Calculated properties

According to r2SCAN+rVV10, P63/mmc Mg(0001) on R-3m RbLaS2(0001), fit 2 has a shortest distance across the interface of 3.94 Å and an interface dipole potential step ΔV of 1.47 eV.